Simulation summary

ωB97M-V/SMD//B3LYP-D4 with no outer waters run on [TaO(C6H4O2)(OH)2(H2O)]⁻ dissolved in water, distorted octahedral, singlet, ligand bound by 2 phenolic O; ligand, in any protonation state: catecholate finished: Wiberg bond order from Ta to the ligand's phenolic O = 0.57, Wiberg bond index (WBI) of the Ta–oxo bond = 1.64, Ta–OH Wiberg bond index = 0.79, Ta–O(H2O) WBI = 0.17